DFT results

In3GaGe4O14 [R-3m]; LAK; calculated Eg: 2.27 eV
Ta2Cd2O7 [C2/m]; M05-2X; calculated Eg^dir: 8.146 eV
CoVGe [Pnma], biaxially strained by +2% in the (100) plane; PBEsol+DMFT; maximum dynamically screened moment of a d shell in the paramagnetic state: 0.476 μ_B; instantaneous d-shell moment (maximum over sites): 1.986 μ_B; quasiparticle mass enhancement factor m*/mb: 1.506
NiRh4Sr2Sb3 [P-4m2]; DFT (PBEsol); D(E) averaged from about 0.2 eV below to about 0.2 eV above EF: 0.817 states/eV per atom; spin polarization around the Fermi energy: -6.64 %; max. atomic spin moment ms: 0.387 μ_B
BeLi2F4 [I-42m]; DFT (PBEsol); calculated Eg^dir: 7.906 eV
ZrPbN2 [R-3m]; DFT-LDA (remark: without LO-TO splitting); highest optical phonon frequency at Γ: 560 cm^-1
ZnNi3Sr2Ge4 [P-4m2], same cell size and shape as Sr2Pt3ZnGe4; HSE06 hybrid DFT; D(E) averaged from about 0.2 eV below to about 0.2 eV above EF: 0.341 states/eV per atom
Ag3CuLaSi2 [Amm2], biaxially strained by -1.5% in the (001) plane; r2SCAN meta-GGA; D(E) averaged from about 0.2 eV below to about 0.2 eV above EF: 0.316 states/eV per atom; average in-plane stress (tensile positive): -1.923 GPa